{"formula": "LaCo2B2", "sg": "I4/mmm", "case": "(001) surface, no spin", "xc": "r2SCAN", "surface formation energy [J/m2]": 1.59}
{"formula": "sodium dysprosium chloride (Na₂DyCl₅)", "sg": "Pnma", "xc": "r2SCAN+rVV10", "remark": "4f moments left out", "magnetic moment per atom [μB/atom]": 0.00}
{"formula": "zinc indium tin antimonide (ZnIn₂SnSb₄)", "sg": "I4̄2m", "case": "(101) surface plane", "xc": "r2SCAN+rVV10", "surface formation energy [J/m2]": 0.72}
{"formula": "barium zinc beryllium oxide (BaZn₂BeO₄)", "sg": "I4̄2m", "xc": "DD-r2SCANH with spin-orbit coupling", "calculated band gap E_g [eV]": 4.22}
{"formula": "Zr2NiAl3", "sg": "R-3m", "case": "(20-25) surface", "xc": "r2SCAN", "electron work function [eV]": 3.90}
{"formula": "LuAsO4", "sg": "I41/a", "case": "temperature: 300, grain: 20", "xc": "PBEsol", "lattice thermal conductivity along the most conductive direction at 300 K from the Boltzmann transport equation with PBEsol [W/mK]": 9.57, "average lattice thermal conductivity of the isotopically pure crystal at 300 K (BTE, PBEsol) [W/mK]": 8.53, "four-phonon scattering fraction for heat-carrying phonons at 300 K (BTE, PBEsol) [%]": 2.8, "MFP above which phonons contribute half of κ_L at 300 K from the Boltzmann transport equation with PBEsol [nm]": 43.4, "phonon thermal conductivity in the a direction at 300 K from the BTE with PBEsol force constants [W/mK]": 9.57, "PBEsol phonon thermal conductivity in the b direction at 300 K from Boltzmann transport theory [W/mK]": 9.57}
{"formula": "Pd₂InGa intermetallic", "sg": "P6₃/mmc", "xc": "r2SCAN", "modulus of rigidity [GPa]": 45, "Young's modulus [GPa]": 122}
{"formula": "O7 Si2 V2", "sg": "P1̄", "xc": "Meep, on r2SCAN+rVV10 with the gap of HSE06", "wire-grid polarizer extinction ratio at 193 nm [dB]": 5.8, "TM transmittance of the wire-grid polarizer at 193 nm [%]": 69}
{"formula": "chromium tin selenide (Cr₄SnSe₈)", "sg": "F4̄3m", "xc": "r2SCAN", "volume [Å3/atom]": 23.4}
{"formula": "hexagonal Ni₃In", "xc": "r2SCAN", "volume [Å3/atom]": 12.7}
{"formula": "magnesium zinc oxide (Mg₃ZnO₄)", "sg": "Cm", "xc": "r2SCAN", "κ_L along the highest-κ direction at 300 K (r2SCAN, BTE) [W/mK]": 41.52}
{"formula": "yttrium zinc nitride (Y₃ZnN)", "sg": "Pm3̄m", "xc": "r2SCAN", "E_f [eV/atom]": -0.92}
{"formula": "indium bismuthide (InBi)", "sg": "Fm3̄m", "case": "(221) surface plane", "xc": "r2SCAN+rVV10", "surface formation energy [J/m2]": 0.54}
{"formula": "cesium silver bismuth chloride double perovskite", "xc": "r2SCAN", "magnetic moment per atom [μB/atom]": 0.00}
{"formula": "rubidium thallium telluride (RbTlTe)", "sg": "Pnma", "case": "gap: G0W0, wavelength: 365, period: 100, width: 30, height: 150", "xc": "r2SCAN+U with the gap of G₀W₀@r2SCAN, with independent particles", "refractive index n of the film at 365 nm": 3.56, "k (film, λ = 365 nm)": 0.95}
{"formula": "BaZn2O3", "sg": "Immm", "case": "(010) surface", "xc": "r2SCAN", "surface formation energy [J/m2]": 0.83}
{"formula": "BiScTe3", "sg": "R3m", "xc": "optB88-vdW", "calculated band gap E_g [eV]": 0.78}
{"formula": "Al2 O11 Te4", "sg": "P2₁/c", "xc": "r2SCANh", "calculated smallest valence-to-conduction band separation at the same k-point [eV]": 4.04, "calculated E_g (with SOC) [eV]": 3.92, "density ρ [g cm⁻³]": 5.07, "formation energy ΔE_cp relative to the most competing phases [meV/atom]": 1}
{"formula": "orthorhombic calcium stannate", "xc": "evGW0", "calculated band gap E_g [eV]": 5.01, "experimental value": "band gap = 4.4 eV (orthorhombic perovskite)"}
{"formula": "magnesium mercury cadmium selenide (MgHg₂CdSe₄)", "sg": "I4̄2m", "xc": "r2SCAN+rVV10", "density ρ [g cm⁻³]": 6.32, "formation energy ΔE_cp relative to the most competing phases [meV/atom]": 28, "E_coh per atom [eV/atom]": 2.58}
{"formula": "yttrium vanadium oxide (Y₃VO₆)", "sg": "R3̄", "xc": "r2SCAN", "calculated Kane energy at the minimum direct band gap [eV]": 0.00}
{"formula": "LaMgAg", "sg": "P-62m", "xc": "r2SCAN", "density ρ [g cm⁻³]": 5.70, "formation energy ΔE_cp relative to the most competing phases [meV/atom]": -16, "E_coh per atom [eV/atom]": 3.11, "DOS(E_F) [per eV per atom]": 1.04}
{"formula": "BaYAgTe3", "sg": "Cmcm", "xc": "r2SCAN+rVV10", "density ρ [g cm⁻³]": 6.19, "formation energy ΔE_cp relative to the most competing phases [meV/atom]": -32, "E_coh per atom [eV/atom]": 4.37}
{"formula": "rubidium cobalt fluoride (Rb₂CoF₄)", "sg": "I4/mmm", "xc": "r2SCAN", "density ρ [g cm⁻³]": 4.34, "formation energy ΔE_cp relative to the most competing phases [meV/atom]": -12, "E_coh per atom [eV/atom]": 4.08}
{"formula": "mercury zinc sulfide (Hg₂ZnS₃)", "sg": "Cmc2₁", "case": "start: r²SCAN, carriers: electrons", "xc": "G₀W₀@r2SCAN", "G0W0 electron effective mass along the lightest direction [m_0]": 0.12, "G₀W₀ conduction-band effective mass in the heavy-mass direction [m_0]": 0.13, "assured conduction-band density of states effective mass in the G0W0 approximation [m_0]": 0.12, "G0W0 Fermi surface complexity factor for electrons": 0.9, "assured electron complexity factor (G0W0)": 0.9}
{"formula": "Al2 O7 Si2", "sg": "C2/m", "xc": "r2SCAN", "volume [Å3/atom]": 9.8}
{"formula": "Cd1 Cu2 S2 Sn1 Te2", "sg": "C2", "xc": "HSE06", "calculated band gap E_g [eV]": 0.97}
{"formula": "silver magnesium gallium sulfide (AgMg₂GaS₄)", "sg": "I4̄2m", "xc": "r2SCAN+rVV10", "volume [Å3/atom]": 21.9}
{"formula": "calcium nitride (Ca₃N₂)", "sg": "Ia3̄", "case": "(111) surface plane", "xc": "r2SCAN+rVV10", "IP [eV]": 2.45}
{"formula": "As6 Ba2 Cu7 O24", "sg": "P1̄", "case": "temperature: 300, grain: 50, mass of: Ba, mass: 300.0", "xc": "Boltzmann equation in r2SCAN+U, with Ba's mass set to 300", "remark": "without scattering by spins", "κ_ph along b (300 K, Peierls–Boltzmann equation, r²SCAN+U, mass substitution on one element) [W/mK]": 1.54, "κ_ph ∥ c (300 K, phonon BTE, r2SCAN+U, mass of one atomic species changed) [W/mK]": 1.72, "directionally averaged κ_L (300 K, 50 nm grains, r²SCAN+U phonon BTE, one element's mass modified) [W/mK]": 1.20}
{"formula": "barium magnesium ruthenium oxide (Ba₃MgRu₂O₉)", "sg": "P6₃/mmc", "xc": "r2SCAN+DMFT at 600 K with no U on the anions", "remark": "as a metal, which may be false", "T_vis of a 10 nm film from DMFT [%]": 70.6, "R(633 nm) from DMFT [%]": 17}
{"formula": "CaAu4Cd2", "sg": "I4/mmm", "xc": "r2SCAN", "calculated band gap E_g [eV]": 0.00}